With r²SCAN+rVV10, we obtain for LiCo2GaO4 [C2/m, #12] a heat of formation of -1.29 eV/atom. Calculations on ordered GaTe0.5Se0.5 [R3m, #160] with rSCAN (remark: doubtful: it includes the strain energy of another functional's geometry) yield a heat of formation of -0.54 eV/atom. With GGA-PBEsol, we obtain for ordered Ta0.25Nb0.75P [Cm, #8] a heat of formation of -1.09 eV/atom. Calculations on Si5C4Ge [Cm] with PET-OMAD-S (machine-learned potential) yield a heat of formation of -0.02 eV/atom.